Computed values

derived from HSE06 and from r2SCAN's bands fitted to HSE06's (with spin-orbit coupling) gives Mg3CdS4 (magnesium cadmium sulfide) (P-43m, no. 215) a computed fundamental gap including spin–orbit effects of 3.74 eV.
derived from HSE06 and from r2SCAN's bands fitted to HSE06's (with spin-orbit coupling) predicts that wurtz-stannite MgCu2SiS4 has a computed fundamental gap including spin–orbit effects of 3.07 eV. In the lab, it shows a band gap of 3.2 eV (orthorhombic).
derived from HSE06 and from r2SCAN's bands fitted to HSE06's (with spin-orbit coupling) gives AgMg2InS4 (silver magnesium indium sulfide) (Cm, no. 8) a computed fundamental gap including spin–orbit effects of 1.70 eV.
derived from HSE06 and from r2SCAN's bands fitted to HSE06's (with spin-orbit coupling) gives wurtzite-stannite SnMgCu2S4 (temperature: 300, bands: hse06, carriers: holes, doping: 19) a computed fundamental gap including spin–orbit effects of 1.54 eV. Experiment gives SnMgCu2S4 (I-42m) a band gap of 1.6 eV.